Q: What does r2SCAN+rVV10 give for the etch step (*Ge)SiH3 + HF(g) + H2O(g) → *GeH + H2O(g) + SiH3F(g) (HF breaking the last Si-Ge back bond, with H2O as the proton's relay) on Ge(111), with one H on each top Ge atom (1.25 nm² cell) (remark: this method missed its lab check on barriers)?
A: The activation energy from the adsorbed state is 0.97 eV, the saddle-point energy relative to the separated-reactant asymptote is 0.24 eV and the E(TS) − E(adsorbed products) is 1.49 eV.

Q: What does HSE06-D3(BJ)//r2SCAN+rVV10 give for the etch step (*C)2(*CH)CH + HF(g) + HF(g) → (*C)2(*CH)CF + HF(g) + H2(g) (HF replacing H, with a second HF as the proton's relay) on dimer-reconstructed diamond(100)-(2×1) capped with one H per dimer atom (simulation cell of 1.01 nm²) (remark: r2SCAN+rVV10 missed its lab check on barriers; the saddle may be that of another motion)?
A: The activation energy from the adsorbed state is 3.48 eV, the saddle-point energy relative to the separated-reactant asymptote is 3.01 eV and the E(TS) − E(adsorbed products) is 2.59 eV.

Q: What does HSE06-D3(BJ)//r2SCAN+rVV10 give for the etch step (*GeH)(*Si)2SiH + Cl2(g) → (*Si)2SiHCl + *GeHCl (Cl2 breaking the Si-Ge dimer bond) on Si0.5Ge0.5(100)-(2×1), with one H on each dimer atom (at the Si that starts bonded to H at 1.49, Si at 2.35, Si at 2.36 and Ge at 2.46 Å, whose 2.46 Å bond breaks, 1.22 nm² cell) (remark: r2SCAN+rVV10 missed its lab check on barriers; a lower path may exist; for an etchant aimed at that atom, though a free one may go elsewhere; one random arrangement of the alloy)?
A: The activation energy from the adsorbed state is 0.54 eV, the saddle-point energy relative to the separated-reactant asymptote is 0.28 eV and the overall Ea (max. rise from any state to a later state) is 0.54 eV.

Task: estimate the HSE06-D3(BJ)//r2SCAN+rVV10 result for the reaction CH3* → CH2* + H* (decomposition of an adsorbed fragment; the group's H moves to a surface N atom that is three or more bonds from its site, and its C atom bonds to a surface In atom that is two bonds from its site) at two bonded surface atoms (In-CH3 and N-H) on otherwise unpassivated InN(11-20) surface (A = 1.40 nm² per surface cell) (remark: r2SCAN+rVV10 missed its lab check on barriers).
Answer: ΔE‡ 1.59 eV and barrier for the reverse reaction 0.77 eV

Task: estimate the RPBE//r2SCAN+rVV10 result for the reaction O-H* + O-SiH3* → (O)2SiH2* + H2 (later ligand exchange; following O-H* + SiH3(NiPr2) → O-SiH3* + HNiPr2; the grafted Si is bonded to one O of the surface) on (OH + H)/Si(100)-(2×1) at one pair per dimer with all OH along the same edge of the row (in-plane supercell area of 1.18 nm²) (remark: r2SCAN+rVV10 missed its lab check on barriers; may be largely strain).
Answer: reaction barrier 1.74 eV and E(TS) − E(adsorbed products) 2.24 eV

Q: What does RPBE//r2SCAN+rVV10 give for the etch step (*N)2(*NH)SiH + HCl(g) → (*N)2(*NH)SiCl + H2(g) (HCl replacing H) on β-Si3N4(0001) with 6.0 Si-H and 6.0 NH per nm² (1.50 nm² cell) (remark: r2SCAN+rVV10 missed its lab check on barriers)?
A: The activation energy from the adsorbed state is 1.58 eV, the saddle-point energy relative to the separated-reactant asymptote is 1.52 eV and the E(TS) − E(adsorbed products) is 2.11 eV.

Q: What does rev-vdW-DF2//r2SCAN+rVV10 give for the reaction C3H8(g) → CH(CH3)2* + H* (dissociative adsorption; CH(CH3)2 goes to the Ga atom and H to the N atom) at two bonded surface atoms (bare Ga and bare N) on clean GaN(11-20) slab (in-plane supercell area of 1.14 nm²) (remark: r2SCAN+rVV10 missed its lab check on barriers; a lower path may exist)?
A: The activation energy from the adsorbed state is 1.62 eV, the saddle-point energy relative to the reactant asymptote is 1.21 eV, the activation energy of the backward reaction is 1.96 eV and the overall reaction barrier, taken as the largest uphill energy difference from any earlier to any later state is 1.62 eV.

Q: What does HSE06-D3(BJ)//r2SCAN+rVV10 with a CCSD(T) cluster correction give for the etch step (*O)3Si(OH) + HF(g) + NH3(g) → (*O)3SiF + H2O(g) + NH3(g) (HF replacing OH, with NH3 as the proton's relay) on amorphous SiO2 with 2.1 OSiMe3 and 2.1 OH per nm² (at the Si that starts bonded to O at 1.60, O at 1.61, O at 1.62 and O at 1.65 Å, whose 1.62 Å bond breaks, 1.45 nm² cell) (remark: r2SCAN+rVV10 missed its lab check on barriers; a proton is already shared or passed in the adsorbed state; one patch of a glass that a learned potential made; one site of one small amorphous model)?
A: The activation energy from the adsorbed state is 0.93 eV and the overall activation barrier including desorption (largest uphill energy difference from any state to a later one) is 1.11 eV.